First-principles data

Crystal	Symmetry	System	Method	Remark	Result
the reaction SiF2N(CH3)2* → N(CH3)2* + SiF2* on Si-terminated HfSi(210) (axes b < c < a)	-	-	harmonic transition-state theory on r²SCAN+rVV10//rev-vdW-DF2	the same calculation in rev-vdW-DF2 missed its lab check on barriers	log10(k1/s⁻¹), forward step, T = 200 °C 5.1; log10(k1/s⁻¹), forward step, T = 300 °C 6.6; log10(k1/s⁻¹), forward step, T = 400 °C 7.7; 300 °C reverse rate constant per site at unit coverages, log10(k/s⁻¹) 11.2
H3PO4-induced splitting of GaCl2(H2O)-OGa(OH)2(H2O) (Ga2O3 model cluster) at its Ga–O bond under aqueous conditions	-	3 extra explicit H2O, [etchant] = 1 M, incoming ligand coordinates to the metal first	ωB97M-V/SMD//B3LYP-D4	this method missed its lab check; includes the metal's uptake of water; the metal may hold too few waters; forms with a further bridge, which can be much lower, were left out	Gibbs free energy of association of the separated reactants into the reactant complex at 25 °C -17.6 kJ mol⁻¹; G(TS1) − G(separated reactants) for Ga–O formation at 25 °C -3.2 kJ mol⁻¹; relative free energy of TS2 at 25 °C (Ga-O cleavage, separated reactants taken as zero) 4.8 kJ mol⁻¹; ΔG(separated reactants → product complex) at 25 °C -25.8 kJ mol⁻¹
4H-SiC	-	B–Cl defect pair (B_{C}–Cl_{C}), 4H polytype, charge -1, spin 1/2, on the hexagonal site of C and the quasi-cubic site of C, about C1 symmetry, nucleus: C with 4 Si at 1.84 to 1.90 Å, 1.84 Å from the atom with the most spin	DD-PBE0 on HSE06 geometries	-	A_iso(¹³C) 35.8 MHz; ¹³C anisotropic hyperfine parameter b (A∥ = a + 2b) 2.18 MHz; site spin magnetisation (Voronoi-cell integration) 0.034 electrons
amorphous indium zinc oxide with an atomic In:Zn ratio of 1:3	-	Zn atom (bonded to 5 O; 3.00 Å from the defect) at an O vacancy holding one H (charge +1; as H on metal; the missing O was bonded to 1 In and 3 Zn; nearest metals In at 1.8 Å, Zn at 2.1 Å, Zn at 2.2 Å, Zn at 2.2 Å and In at 3.3 Å)	r2SCAN	not checked against measurements; a learned potential made the glass; without the cell's charged background, about 0.2 eV higher per unit of positive charge; with the core hole its sign may differ	initial-state contribution to the Zn 1s binding energy shift from the average over Zn atoms in the defect-free film -0.12 eV; Zn 1s binding energy shift in the initial-state approximation, relative to the same atom without the defect 0.02 eV
clean monoclinic ZrO2(-111) surface	-	B atom (bonded to 3 Cl, and to O of the surface) of intact adsorbed BCl3, θ = 0.75 nm⁻²	PBEsol ΔSCF on r²SCAN+rVV10 geometries	not checked against measurements	boron 1s core-electron binding energy shift (ΔCEBE) from B bonded to 3 Cl in gaseous BCl3 -2.32 eV
layer-doped t-HfO2 (P42/nmc, Y cation fraction 12.5%, adjacent cation planes parallel to the polar phase's ac plane filled in succession, charge compensated by vacancies on 3.12% of the O sublattice)	-	no external stress, supercell composition Hf28Y4O62	PBEsol	the same calculation in r2SCAN+rVV10 missed its lab check; the tetragonal cell is distorted, and is tetragonal only on average	energy difference from the polar Pca2_1 phase, E − E(Pca2_1) -3.5 meV per formula unit
the aqueous conversion of [VF3(OH)(H2O)2]⁻ (distorted octahedral, triplet) to [VF3(OH)(H2O)]⁻ (trigonal bipyramidal, triplet)	-	balanced by liquid water	PBE0-D3(BJ)/SMD//B3LYP-D4 with no outer waters	not checked against measurements	standard ΔG at 25 °C -11.4 kJ mol⁻¹
monoclinic HfO2	P21/c	N on O's site next to Nb on Hf's site, in its lowest form at each charge	HSE06	the supercell may bias an open shell's anisotropy; not checked against measurements	sensitivity of the defect formation energy to biaxial tensile strain in the (001) plane, charge state -1, electron chemical potential at the VBM -40 meV/%; strain coefficient of the formation energy for uniaxial stress along [100], tension positive, charge state q = -1, EF = VBM -48 meV/%
F2 adsorbed on monolayer WS2 (freestanding)	-	coverage 0.72 per nm², reacted: split into 2 × F (on S), 1 F-F bond opened	HSE06-D3//r²SCAN+rVV10	not checked against measurements; other products may be lower	reactive adsorption energy E_ads vs. gas-phase adsorbate (more negative = stronger binding) -1.53 eV
Zr diffusion along the coincidence interface of Cu(001) with TiN(001)	-	matched at 13:9 surface cells, rotated by 33.7°, TiN strained by 1.5% and 1.5%	PBEsol	the same calculation in r2SCAN missed its lab check; an idealized interface	[110] diffusion activation energy, migration plus any defect formation 1.87 eV; [-110] diffusion activation energy, migration plus any defect formation 1.87 eV
M-phase (P21/c) ZrO2 (111) film with 6 layers of metal ions and vacuum on both sides	-	Al-doped at the slab center, 2 Al on Zr sites and 1 oxygen vacancy per 49 Å², unpassivated	LDA on r²SCAN+rVV10 geometries	not checked against measurements	Al incorporation energy with corundum as the source and monoclinic ZrO2 as the sink 1.547 eV per Al; unsigned change in vacuum-level step relative to the undoped film 0.36 eV
surface reaction CCCH2CH2CH(O)CO_ads → CCCH2CH2CHO_ads + CO_ads over Ir(100)	-	-	r²SCAN+rVV10//rev-vdW-DF2	the same calculation in rev-vdW-DF2 missed its lab check	activation energy (Ea) relative to the adsorbed reactant state 0.61 eV
WO3	P21/c	Cd on W's site	r2SCAN	-	nearest-neighbour distance dNN of Cd (neighbour: O), charge +4 2.05 Å; Cd off-site displacement, q = +4 0.20 Å; nearest-neighbour distance dNN of Cd (neighbour: O), charge +3 2.11 Å; Cd off-site displacement, q = +3 0.27 Å; nearest-neighbour distance dNN of Cd (neighbour: O), charge +2 2.13 Å; Cd off-site displacement, q = +2 0.32 Å
BiSbTe3	P2/m, no. 10	Cu on the Sb site, ordered alloy, elemental reference states for all atomic chemical potentials	HSE06	an unsure finite-size correction; not checked against measurements	formation energy for EF in the middle of the band gap 0.02 eV; most stable charge state with the Fermi level at midgap -2 e; formation energy at the VBM for charge state -2 0.66 eV
a Ga dangling bond (backed by three N) with added H near the interface of Si3N4 on the polar faces of Al0.25Ga0.75N	-	0.6 Å into the Al0.25Ga0.75N from interface 1, the metal face, (0001), of Al0.25Ga0.75N against Si3N4	HSE06	one site in one model; the defect moves or rebonds away from this site; a lower structure may be missing; not checked against measurements	Eb vs. free H atom (EF = Ec of Al0.25Ga0.75N, > 0 if bound) 2.19 eV
polar orthorhombic HfO2 (space group 29) with cation-site Ba at 6.25% and compensating O vacancies on 3.12% of the O sublattice	-	(001) film, biaxial strain ε = -2%, one quasi-random cation arrangement in a Hf30Ba2O62 cell	r²SCAN+rVV10	-	mean Born dynamical charge of Ba 2.88 e; mean Born dynamical charge of Hf 5.16 e; mean Born dynamical charge of O -2.59 e
hexagonal La2O3	P-3m1, no. 164	Sb on the La site, charge -1, spin 1/2, about Cs symmetry, nucleus: O with 1 Sb at 2.16 Å and 3 La at 2.34 to 2.48 Å, 2.16 Å from the atom with the most spin, mean of 2 alike	DD-PBE0 on HSE06 geometries	this charge is never the stable one	a_iso(¹⁷O) -26.2 MHz; axial component of the ¹⁷O hyperfine tensor, (A∥ − A_iso)/2 -12.6 MHz; eQV_zz/h at the ¹⁷O nucleus -2.49 MHz; site spin magnetisation (Voronoi-cell integration) 0.092 electrons
α-cristobalite SiO2(101) with a single-silanol density of 4.9 nm⁻²	-	band of the antisymmetric Si-O stretch of O bonded to two Si (one mode per cell) at the reacting site before the step O-SiMe3* + AlCl3 → O-AlCl2* + SiMe3Cl (earlier: SiMe3(NMe2) binds at O-H and loses NMe2 as HNMe2), simulation cell of 1.6 nm²	PBEsol	not checked against measurements; rough, from few k-points	IR band intensity per simulation cell (sum over both field directions parallel to the surface) 17 km/mol
HfZrO4	Pc, no. 7	Co on the Hf site, polar orthorhombic phase, Hf and Zr in alternate (001) planes, charge -2, spin 3/2, about C1 symmetry, nucleus: O with 2 Zr at 2.08 to 2.20 Å, 1 Hf at 2.16 Å and 1 Co at 2.28 Å, 2.28 Å from the atom with the most spin	HSE06	-	integrated p spin density inside the atomic PAW sphere 0.020 electrons
reaction Ru(acac)(CO)* → Ru(CO)* + acac* on Al/Ru-terminated RuAl(110)	-	acac: acetylacetonate	harmonic transition-state theory on r²SCAN+rVV10//rev-vdW-DF2	the same calculation in rev-vdW-DF2 missed its lab check on barriers; the saddle has no imaginary mode on a rigid slab; the slab's lower magnetic state isn't used	log10(k1/s⁻¹), forward step, T = 200 °C 4.1; log10(k1/s⁻¹), forward step, T = 300 °C 5.7; log10(k1/s⁻¹), forward step, T = 400 °C 6.9; 300 °C reverse rate constant per site at unit coverages, log10(k/s⁻¹) 9.3
V_O + N near the interface of a-Al2O3 on a-InGaZn4O7	-	2.2 Å from interface 1 on the amorphous InGaZn4O7 side	TASK	one site in one model; the glass itself may hold the carrier; the defect moves or rebonds away from this site; includes a wider rearrangement of the stack; the same calculation in HSE06 missed its lab check	defect level (+5/+4) above EV of a-InGaZn4O7 0.33 eV; defect level (+4/0) above EV of a-InGaZn4O7 0.23 eV
hydroxyl-terminated bixbyite In2O3(111) with 3.4 bridging OH groups per square nanometer	-	C atom (in C12H33HfN4; bonded to 3 H and N; C-N 1.46 Å; one of 3 alike) of reacted Hf(NEtMe)4 (turned into C12H33HfN4 (with H from the slab, on O)), θ = 0.56 nm⁻²	HSE06 ΔSCF on r²SCAN+rVV10 geometries	not checked against measurements; other products may be lower	carbon 1s core-electron binding-energy shift relative to C bonded to 3 H and N in gaseous Hf(NEtMe)4, averaged over 4 such atoms -0.82 eV
amorphous indium zinc oxide with an atomic In:Zn ratio of 2:1	-	O atom (neighbours In at 2.21 Å (which has 4 O), Zn at 2.22 Å (5 O), In at 2.33 Å (6 O), In at 2.33 Å (5 O); 2.26 Å from the defect) at an O vacancy with one H 3.1 Å away (charge 0; as H on metal; the missing O was bonded to 3 In and 1 Zn; the metals nearest to the vacant site are In at 1.8 Å, In at 2.2 Å, In at 2.2 Å, In at 3.4 Å and In at 3.5 Å)	LAK on r²SCAN geometries	a learned potential made the glass; the structure isn't a minimum in HSE06; this form is never the stable one in HSE06	spin-up minus spin-down s-electron count in the atomic PAW sphere 0.006 electrons; p component of the local spin magnetization in the PAW sphere 0.071 electrons
decomposition of surface-bound CF4 to surface-bound CF3 and fluorine adatom on Co(0001)	-	-	optB88-vdW//rev-vdW-DF2	not checked against measurements	ΔE of reaction with adsorbates at infinite separation -0.57 eV